Simulation summary

According to binary-encounter-Bethe (BEB) theory on G0W0 levels//ωB97X-D3(BJ), gaseous TaF5 (name: tantalum pentafluoride) (remark: not checked against measurements) has a total electron-impact ionization cross section at 20 eV of 1.12 Å², a total electron-impact ionization cross section at 30 eV of 3.98 Å², a total electron-impact ionization cross section at 50 eV of 7.09 Å², a total electron-impact ionization cross section at 70 eV of 8.55 Å², a total electron-impact ionization cross section at 100 eV of 9.31 Å² and a total electron-impact ionization cross section at 200 eV of 8.70 Å².